DFT results

short-circuited CoSi2/o-Hf0.5Zr0.5O2/CoSi2 heterostructure (polar Pca2_1 phase, Si-terminated electrodes, all layers (001)-oriented), ordered-alloy film of 8 cation layers, fluorite-structure CoSi2 strained to the film lattice, monodomain with sharp interfaces, polarization relative to the cubic fluorite phase / r²SCAN+rVV10 (remark: not checked against measurements; the electrode is strained by up to 5.1%) / Ez in the film (+z along the out-of-plane polarization) -0.6 MV/cm